Calculated properties

## first intermediate in the aqueous cleavage of the Al-O bond of AlF2(H2O)-OAl(OH)2(H2O) (a cluster model of Al2O3) by H2O2 (keeping its O-O bond), 3 further explicit waters, etchant at 1 mol/L, a path on which the metal first binds the new group; at this point: with the bond whole and a new group other than water on the metal
B3LYP-D4/C-PCM results
Al-O distance (bond to the leaving group): 1.910 Å

## amorphous HfO2 with 6.7 OH per nm², reaction [C4H9S]* + HfI4 → I* + [C4H9S]HfI3 at a full inhibitor layer of butanethiol (bound by BuSH + OH* → C4H9S* + H2O; 3.3 per nm²), less one molecule per cell,, 1.19 nm² cell
optB88-vdW//r²SCAN+rVV10 results
remark: not checked against measurements; from a constrained structure, not a true saddle; one patch of a glass that a learned potential made
transition-state energy (relative to the separated reactants): -1.42 eV
activation barrier (from the adsorbed state): 0.17 eV

## adsorbed CH3CHCHC on Ru(10-15)
optB88-vdW//rev-vdW-DF2 results
remark: the same calculation in rev-vdW-DF2 missed its lab check
formation energy (against CH4(g) and H2(g)): 2.31 eV

## methylated amorphous SiO2 (a model of SiOCH), with 2.8 Si-CH3 and 1.4 OH per nm², carrying the product of O-H* + Ru(dmbd)(CO)3 → O-Ru(CO)3(dmbd·H)*, reaction Ru(CO)3(dmbd·H)* + H2 → Ru(CO)2(dmbd·H)(H2)* + CO, 1.45 nm² cell, gas at 10 Pa
transition-state theory on HSE06-D3(BJ)//r²SCAN+rVV10 results
remark: not checked against measurements; one patch of a glass that a learned potential made; the ligand could probably leave far faster unaided; the saddle may be that of another motion; the slab may have a lower form; with estimated vibrations
log10 of the net rate per site in s⁻¹, ignoring competing reactions (150 °C): -12.7
log10 of the net rate per site in s⁻¹, ignoring competing reactions (250 °C): -9.5
log10 of the net rate per site in s⁻¹, ignoring competing reactions (350 °C): -7.4
log10 of the net rate per site in s⁻¹, ignoring competing reactions (450 °C): -5.8

## S–Ru pair (neutral atoms, isolated), lowest state found, head-on (180° c.m. scattering), c.m. energies
scalar-relativistic CCSD(T) results
remark: not checked against measurements
distance of closest approach (at 3000 eV): 0.3723 Å

## gas-phase ion-pair formation e⁻ + LaMe2(OH) → LaMe(OH)⁺ + CH3⁻ + e⁻
CCSD(T)//ωB97X-D3(BJ) results
remark: not checked against measurements
thermochemical threshold energy at 0 K: 7.65 eV

## 4H-carborundum, Mn interstitial, lowest-energy state along the hop path
r2SCAN results
remark: the supercell may bias an open shell's anisotropy; not checked against measurements
lowest principal value of the elastic dipole (positive if it expands the crystal) (charge +2, Fermi level at the valence band top): 11.9 eV
middle principal value of the elastic dipole (positive if it expands the crystal) (charge +2, Fermi level at the valence band top): 20.7 eV
highest principal value of the elastic dipole (positive if it expands the crystal) (charge +2, Fermi level at the valence band top): 20.7 eV

## aqueous conversion of [WO2(C2H4O2)2(OH)2] (distorted octahedral, singlet, ligand bound by 2 carboxyl O, protonated at carboxyl O ×2) to [WO(C2H3O2)(C2H4O2)(OH)3] (octahedral, singlet, ligand bound by 2 carboxyl O, protonated at carboxyl O), balanced by liquid water; ligand, in any protonation state: acetate
PBE0-D3(BJ)/SMD//B3LYP-D4 with no outer waters results
remark: not checked against measurements
standard Gibbs energy change at 25 °C: 8.2 kJ/mol

## anatase TiO2 with 1 Al for Ti and 1 interstitial Li in 16 formula units, lowest arrangement found, stress-free, space group C2, the ideal anatase cell's axes a ≤ b
PBEsol on r²SCAN+rVV10 geometries results
remark: not checked against measurements
mean Born effective charge of O along a: -3.15 e
mean Born effective charge of O along b: -3.15 e
mean Born effective charge of O along c: -2.77 e
mean Born effective charge of Li along a: 0.97 e
mean Born effective charge of Li along b: 0.97 e
mean Born effective charge of Li along c: 1.06 e

## TiH2Cl2 → TiHCl2 + H (gas phase)
B2GP-PLYP-D3(BJ)//ωB97X-D3(BJ) results
remark: not checked against measurements
bond dissociation energy at 0 K: 2.21 eV

## amorphous mixed oxide of indium, gallium and zinc in the atomic proportions 2:1:3, Ga atom (with a share of the trapped electrons; neighbours O at 1.80, 1.88 and 1.91 Å; nearest metal In at 2.87 Å; 1.67 Å from the defect) at an O vacancy (charge 0; the missing O was bonded to 2 In, 1 Ga and 1 Zn; nearest metals Ga at 1.7 Å, In at 2.1 Å, In at 2.4 Å, Zn at 2.7 Å and Zn at 2.9 Å)
HSE06 ΔSCF on r²SCAN geometries results
remark: not checked against measurements; a learned potential made the glass; it may ionize in a larger cell
core-level Ga 2p binding-energy shift (relative to its element's mean in the defect-free film): -1.41 eV

## gaseous tricarbonyl(methylcyclopentadienyl)manganese (Mn(MeCp)(CO)3), C atom (bonded to H, 2 C and Mn; C-C 1.41 to 1.43 Å, C-Mn 2.14 Å; one of 2 alike), isolated-molecule calculation
RPBE ΔSCF on r²SCAN+rVV10 geometries results
remark: its lab check passed, but lacked some of these elements
core-level C 1s binding energy (from the vacuum level, calibrated to one measured line): 290.89 eV
core-level C 1s binding-energy shift (relative to C bonded to 4 H in gaseous CH4): 0.05 eV